Compound; Symmetry; System; Method; Remark; Base-10 logarithm of the number of vacancies per host atom needed to bind half of the argon atoms at 100 °C; Base-10 logarithm of the number of vacancies per host atom needed to bind half of the argon atoms at 400 °C; Base-10 logarithm of the number of vacancies per host atom needed to bind half of the argon atoms at 800 °C
WC; P-6m2; Ar trapped at a vacancy of W; DFT-r2SCAN; "not checked against measurements; the small cell strains the interstitial, raising its energy"; -121.9; -67.6; -42.4
Mo3Si; Pm-3n, cubic; V_Mo–Ar complex; RPBE on rescaled r2SCAN geometries; "not checked against measurements; the small cell strains the interstitial, raising its energy"; -89.6; -49.8; -31.4